ligand redistribution HfF4(g) + Al(C2H5)3(g) → Hf(C2H5)F3(g) + Al(C2H5)2F(g) by ωB97M-V on a saddle from the learned potential OrbMol-v2 (remark: not checked against measurements; DFT didn't confirm this saddle) => transition-state electronic energy relative to the separated reactants (singlet path, step 1 of 2) -97.3 kJ/mol
ligand redistribution NbI5(g) + Al(CH3)3(g) → Nb(CH3)I4(g) + Al(CH3)2I(g) by ωB97M-V on a saddle from the learned potential OrbMol-v2 (remark: not checked against measurements; DFT didn't confirm this saddle) => transition-state electronic energy relative to the separated reactants (singlet path, step 1 of 2) -41.4 kJ/mol
gas-phase reaction of Ru(C6H6) with CH3CH2I giving the oxidative-addition product Ru(C2H5)(C6H6)I by PW6B95-D3(BJ) on a saddle from the learned potential OrbMol-v2 (remark: not checked against measurements; DFT didn't confirm this saddle; backside and radical paths weren't searched) => transition-state electronic energy relative to the separated reactants (singlet path) -40.8 kJ/mol, transition-state electronic energy relative to the separated reactants (triplet path) -49.0 kJ/mol
gas-phase ligand exchange MoH2Cp2 + Al(CH3)3 → MoH2(CH3)Cp + Al(CH3)2Cp by ωB97M-V on a saddle from the learned potential OrbMol-v2 (remark: not checked against measurements; DFT didn't confirm this saddle) => transition-state electronic energy relative to the separated reactants (singlet path, step 1 of 2) 207.9 kJ/mol
formation of MoOI2 and CO2 from MoO2I2 and CO by gas-phase O-atom transfer by r2SCAN-D4 on a saddle from the learned potential OrbMol-v2 (remark: not checked against measurements; DFT didn't confirm this saddle) => transition-state electronic energy relative to the separated reactants (triplet path) 224.6 kJ/mol
gas-phase reaction of Pt(PF3)3 with SiH4 giving the oxidative-addition product PtH(SiH3)(PF3)3 by PW6B95-D3(BJ) on a saddle from the learned potential OrbMol-v2 (remark: not checked against measurements; DFT didn't confirm this saddle) => transition-state electronic energy relative to the separated reactants (singlet path, step 2 of 2) -13.4 kJ/mol
gas-phase reaction of MoCl4 with H2 giving the oxidative-addition product MoH2Cl4 by r2SCAN-D4 on a saddle from the learned potential OrbMol-v2 (remark: not checked against measurements; DFT didn't confirm this saddle) => transition-state electronic energy relative to the separated reactants (triplet path) 246.1 kJ/mol
the gas-phase protolysis TiCl4 + HCOOH → Ti(HCOO)Cl3 + HCl by r2SCAN-D4 on a saddle from the learned potential OrbMol-v2 (remark: not checked against measurements; DFT didn't confirm this saddle) => transition-state electronic energy relative to the separated reactants (singlet path) 10.2 kJ/mol